We ran DFT (PBE) on monoclinic Ru2Al9 in P2_1/c and found that its mean distance from the Ru site to its 9 nearest neighbours is 2.543 Å.